First-principles data

- Mg2HfZrTi2O10 (Cm): r2SCANh (remark: doubtful: it includes the strain energy of another functional's geometry) ΔE_mix vs. Amm2 MgZrTiO5 and Amm2 MgHfTiO5 0.082 meV/atom